rubidium hydrosulfide (RbHS) [P21/m], (0 1 0) facet, 15.1 Å thick layer / HSE06 / separation of the film's two opposite outermost atomic planes 14.05 Å / smallest interatomic separation 1.344 Å
CsPO2H2 [Pnma], (001) surface, 11.9 Å film / HSE06 / separation of the film's two opposite outermost atomic planes 11.55 Å / smallest interatomic separation 1.420 Å